formula & space group & theory & result \\
\hline
AcNpO$_{4}$ & C2/c & r²SCAN+U & formation energy -3.5 eV/atom \\
YNi4Pd & F-43m & r²SCAN + spin-orbit coupling & total spin magnetisation (μ₀M_spin) 0.28 T \\